Computed values

When Co3PtAl4 in R3, #146 is calculated with PET-OMat-S (machine-learned potential), the E_form is -0.57 eV per atom.
When MgGa2 in Fd-3m, #227 is calculated with PET-OMAD-S (machine-learned potential), the E_form is -0.08 eV per atom. In experiments on MgGa2 (phase not stated), the formation enthalpy is -27.72 kJ/mol (derived from measured fusion and liquid mixing enthalpies, fusion and mixing calorimetry).